{"formula": "ZrP₂O₇", "sg": "Pnnm", "case": "(001) surface plane, 5.4 Å thin film", "xc": "DFT-PBEsol", "calculated Eg (direct) [eV]": 3.805}
{"formula": "V₅Mo₂", "sg": "C2/m", "case": "(100) surface plane, 13.4 Å thin film", "xc": "DFT-r2SCAN", "N(E) within ~0.2 eV of EF [states/eV per atom]": 1.072}